Simulation summary

vitreous InGaZnO4, reaction In-O + H2O → In-OH + H-O of one molecule with one In-O bond, at one 2.27 Å bond picked as typical, with the attacked In bonded to 6 O, and the leaving O to 2 Ga, 1 Zn and 1 In at angles of 95°, 96° and 96° to the bond, before the molecule comes by r2SCAN+rVV10 (remark: a learned potential made the glass) => QTAIM charge of the attacked In center 1.95 e, Bader charge of the leaving oxygen -1.31 e
vitreous In2O3, reaction In-O + HF → In-F + H-O of one molecule with one In-O bond, at one 2.24 Å bond picked for a low transition state, with the attacked In bonded to 5 O, and the leaving O to 4 In at angles of 97°, 101° and 135° to the bond, before the molecule comes by r2SCAN+rVV10 (remark: a learned potential made the glass) => QTAIM charge of the attacked In center 1.89 e, Bader charge of the leaving oxygen -1.28 e